Compound, Case, Functional, Remark, Result
clean (2×2)-reconstructed InP(111)A surface, "neutral Al atom on In's site, 1.80 nm² simulation cell", ωB97M-V//r²SCAN+rVV10, r2SCAN+rVV10 missed its lab check, segregation energy from the fifth atomic layer to the surface layer (negative if favourable) 0.31 eV; segregation energy from the fifth to the third atomic layer (negative if favorable) -0.03 eV
(110) diamond surface with H coverage, "neutral N atom on C's site, 1.07 nm² simulation cell", RPBE//r²SCAN+rVV10, "r2SCAN+rVV10 missed its lab check; a carrier lies partly on the slab's underside; its electronic state is in doubt; the deep dopant isn't neutral, so it depends on that reference", "segregation energy from the fifth atomic layer to the surface layer (negative if favourable) -0.43 eV; segregation energy from the fifth to the second atomic layer (negative if favorable) -0.09 eV; segregation energy from the fifth to the third atomic layer (negative if favorable) -0.04 eV; energy of the substituent in layer 4 relative to layer 5 (negative if favourable) -0.01 eV; segregation energy from the fifth atomic layer to the top atomic layer, with that site's H gone to the gas as ½ H2 (negative if favourable) -2.55 eV"